First-principles data

antipolar orthorhombic (Pbca) Hf0.5Zr0.5O2 with Cr on 6.25% of the cation sites and compensating vacancies on 1.56% of the O sites, stress-free, one quasi-random Hf15Zr15Cr2O63 cell by r²SCAN+rVV10 → mean Bader charge of Cr 1.88 e, mean Bader charge of Hf 2.73 e, mean Bader charge of Zr 2.68 e, mean Bader charge of O -1.35 e